r2SCAN run on Y₆Pd₁₆Si₇ [No. 225] finished: calculated density = 8.40 g/cm3, energy relative to competing phases = 54 meV/atom, cohesive energy per atom = 5.15 eV per atom, total DOS at the Fermi energy = 0.51 per eV per atom
HSE06 run on CaBiMgO₂(AsO₄) [No. 62] finished: computed minimum direct band gap = 4.74 eV
r2SCAN+rVV10 run on Na₂SeS [No. 187] finished: formation energy = -1.0 eV per atom
r2SCAN run on CdSb₂O₆ [No. 150] finished: net spin moment = 0.0 Bohr magnetons per atom
r2SCAN run on AgBi₅Ta₄O₁₈ (211) surface [No. 26] finished: specific surface energy = 1.0 J/m^2
r2SCAN+D4 run on NbTeSeI₂ [No. 2] finished: average volume per atom = 32 Å³ per atom
r2SCAN run on LiFe₅As₄ [No. 12] finished: bulk modulus B_0 = 95 GPa
r2SCAN run on Ca₂CoSi [No. 160] finished: bulk modulus B_0 = 31 GPa
r2SCAN run on SrCu₉In₂ (100) surface [No. 127] finished: E_ad (intact NH₃, r2SCAN) = -0.77 eV
r2SCAN run on IrB [Cmcm] finished: formation energy = -0.3 eV per atom
r2SCAN run on TiInB [No. 8] finished: average volume per atom = 15 Å³ per atom
r2SCAN run on PdAl4F15 [C2/c] (remark: the magnetic order is undecided) finished: net spin moment = 0.1 Bohr magnetons per atom